Formula & Symmetry & System & Method & Remark & Result \\
\hline
Cd$_2$Hg$_2$SeTe$_3$ & R3m & - & PBEsol & - & average volume per atom 32.8 Å^3/atom \\
Y$_2$O & P6$_3$mc & - & MS-PBEl & - & average volume per atom 20.8 Å^3/atom \\
MgIn$_2$SeS$_3$ & P1 & - & HLE17 & doubtful & hole conductivity effective mass (directional harmonic mean) 0.784 m₀ \\
BaIrNiCu & R3m & +0.8% biaxial strain in the (0001) plane & mBEEF & - & average volume per atom 21.1 Å^3/atom \\